Calculated properties

According to optB88-vdW on rev-vdW-DF2 geometries, an ordered monolayer of the amine C12H27N (R-NH2 → RNH2*, R = dodecyl) on bare (110)-oriented niobium surface (5.21 molecules/nm², 2 per cell) (remark: not checked against measurements; noisy by about 0.05 eV) has a bare-surface work function Φ$_{0}$ of 4.70 eV.

According to optB88-vdW on rev-vdW-DF2 geometries, an ordered monolayer of the phosphonic acid C12H11O3P (R-PO(OH)2 → RPO3H* + ½ H2, R = biphenyl-4-yl) on bare (111)-oriented rhodium surface (4.6 molecules/nm², 2 per cell) (remark: not checked against measurements; noisy by about 0.05 eV) has a bare-surface work function Φ$_{0}$ of 5.46 eV.

At the optB88-vdW on rev-vdW-DF2 geometries level, an ordered monolayer of the sulfonic acid C4H10O3S (R-SO3H → RSO3* + ½ H2, R = butyl) on bare Ir(111) (4.49 molecules per nm², 2 per cell) (remark: not checked against measurements; noisy by about 0.05 eV) shows a bare-surface work function Φ$_{0}$ of 5.77 eV.

According to rev-vdW-DF2, an ordered monolayer of the thiol C6H6S (R-SH → RS* + ½ H2, R = phenyl) on bare (0001)-oriented titanium surface (3.37 molecules/nm², 1 per cell) (remark: not checked against measurements; r2SCAN+rVV10's magnetism here may be an artefact) has a bare-surface work function Φ$_{0}$ of 4.59 eV.